Crystal & Case & Method & Remark & Result \\
\hline
α-cristobalite SiO2(101) with 4.9 single silanols per nm² & reaction O-H* + Cu(dmap)2 → O-Cu(dmap)* + Hdmap (first ligand exchange; dmap = 1-dimethylamino-2-propoxo), 1.63 nm² cell & ωB97M-V//r2SCAN+rVV10 & not checked against measurements & adsorption energy before reaction (negative if bound) -1.91 eV; reaction energy (from the separated reactants to the separated products) -0.38 eV; reaction energy (from the separated reactants to the separated products, at the best site found) -0.72 eV; reaction energy (from the separated reactants to the adsorbed products, before desorption) -1.93 eV; desorption energy of the gaseous product 1.55 eV \\
H-passivated Si(111) & reaction SiHCl(g) + H* → SiH2Cl* (insertion in a surface bond) at a surface Si atom, computational cell spanning 1.15 nm^2 & RPBE//r2SCAN+rVV10 & not checked against measurements & adsorption energy before reaction (negative if bound) -0.13 eV; reaction energy (from the separated reactants to the product) -1.82 eV \\
otherwise H-covered Si(110) & reaction BH3(g) → BH2* + H* (dissociative adsorption; BH2 goes to the Ge atom and H to the Si atom) at two bonded surface atoms (bare Si and bare Ge), 1.25 nm² cell & RPBE//r2SCAN+rVV10 & not checked against measurements & adsorption energy before reaction (negative if bound) -1.03 eV; reaction energy (from the separated reactants to the product) -1.23 eV \\
clean amorphous HfO$_{2}$ surface & etch step NF3(g) → 2 F (each on 1 Hf) + NF (on 1 O) (NF3 breaking its N-F bond), in-plane supercell area: 1.19 nm2 & rev-vdW-DF2//r2SCAN+rVV10 & not checked against measurements; one patch of a glass that a learned potential made & adsorption energy before reaction (negative if bound) -0.41 eV; reaction energy (from the separated reactants to the product) -4.69 eV \\
β-Si$_{3}$N$_{4}$(0001) surface with 6.0 NH$_{2}$/nm² and 6.0 NH/nm² & reaction N-SiH(NMe2)2* + H → N-SiH(NMe2)* + HNMe2 (ligand's removal by a hydrogen atom; following N-H* + SiH(NMe2)3 → N-SiH(NMe2)2* + HNMe2; the grafted Si is bonded to one NH of the surface), 1.50 nm² simulation cell & HSE06-D3(BJ)//r2SCAN+rVV10 with a ωB97M-V cluster correction & not checked against measurements & adsorption energy before reaction (negative if bound) -0.03 eV; reaction energy (from the separated reactants to the separated products) 0.22 eV \\
pristine Mo(110) surface & reaction Ru(dmbd)(CO)3 → Ru(dmbd)(CO)2* + CO* (dissociative adsorption; dmbd = 2,3-dimethylbutadiene), 1.12 nm² simulation cell & rev-vdW-DF2//r2SCAN+rVV10 & not checked against measurements & adsorption energy before reaction (negative if bound) -5.07 eV; reaction energy (from the separated reactants to the product) -4.97 eV; reaction energy (from the separated reactants to the product, at the best site found) -5.27 eV \\
otherwise Cl-terminated Ge(001)-(2×1) & reaction SiH3CH3(g) → SiH2CH3* + H* (dissociative adsorption) at the two atoms of one dimer (bare Ge and bare Ge), 2.56 nm² simulation cell & r2SCAN+rVV10 & not checked against measurements & adsorption energy before reaction (negative if bound) -0.94 eV; reaction energy (from the separated reactants to the product) -1.84 eV \\
bare anatase TiO$_{2}$(101) & etch step *Ti + *OH + HF(g) → *Ti-F + H2O(g) (HF turning OH into H2O; once the site has reacted with 1 HF), in-plane supercell area: 1.16 nm2 & HSE06-D3(BJ)//r2SCAN+rVV10 & not checked against measurements & adsorption energy before reaction (negative if bound) -0.71 eV; reaction energy (from the separated reactants to the separated products) -0.07 eV; reaction energy (from the separated reactants to the adsorbed products, before desorption) -0.97 eV \\